| crystal | space group | case | theory | remark | isotropic ²⁹Si hyperfine coupling a [MHz] | axial ²⁹Si hyperfine coupling b (A∥ = a + 2b) [MHz] |
|---|---|---|---|---|---|---|
| β-silicon nitride | P63/m | Hf replacing Si, charge -1, spin 1/2, about Cs symmetry, nucleus: Si with 4 N at 1.68 to 1.78 Å, 2.9 Å from the atom with the most spin, mean of 2 alike | DD-PBE0 on HSE06 geometries | the isotropic part lacks core polarization | 1.60 | -6.45 |
| diamond cubic Si | Fd-3m | Cu on Si's site, charge -2, spin 1/2, about Cs symmetry, nucleus: Si with 4 Si at 2.36 Å, 7.54 Å from the atom with the most spin, mean of 2 alike | r²SCAN on HSE06 geometries | the isotropic part lacks core polarization | -20.1 | -2.47 |
| low quartz (silica) | - | Fe interstitial defect, charge +1, spin 3/2, about C2 symmetry, nucleus: Si with 4 O at 1.59 to 1.64 Å, 2.73 Å from the atom with the most spin | HSE06 hybrid DFT | the isotropic part lacks core polarization | 1.83 | -0.74 |
| disilicon dinitride oxide | Cmc21 | Ti replacing Si, charge -2, spin 1, about C1 symmetry, nucleus: Si with 3 N at 1.64 to 1.76 Å and 1 O at 1.65 Å, 2.98 Å from the atom with the most spin, mean of 2 alike | HSE06 hybrid DFT | this charge is never the stable one; the ground state is unsure; the isotropic part lacks core polarization | -12.6 | 0.54 |
| 4H-SiC | P63mc | B on C's site next to B on C's site, 4H polytype, charge +1, spin 1/2, on the quasi-cubic site of C and the quasi-cubic site of C, about C1 symmetry, nucleus: Si with 2 C at 1.83 to 1.84 Å and 2 B at 1.97 to 1.98 Å, 1.98 Å from the atom with the most spin | HSE06 hybrid DFT | probably depends on the cell's size; the isotropic part lacks core polarization | 13.7 | 3.26 |
| HfSiO4 | I41/amd | Si on Hf's site, charge +2, spin 1, about C1 symmetry, nucleus: Si with 5 O at 1.70 to 1.91 Å and 1 Si at 2.52 Å, part of the defect, 2.68 Å from the atom with the most spin | HSE06 hybrid DFT | a lower, rearranged state exists; the isotropic part lacks core polarization | 0.65 | -0.26 |
| zinc-blende SiGe | F-43m | vacancy of Ge, an ordered alloy, charge -3, spin 1/2, about C2v symmetry, nucleus: Si with 4 Ge at 2.41 to 2.46 Å, 4.39 Å from the atom with the most spin, mean of 2 alike | PBEsol on HSE06 geometries | a lower, rearranged state exists; the state is in doubt; the isotropic part lacks core polarization | -31.0 | -4.39 |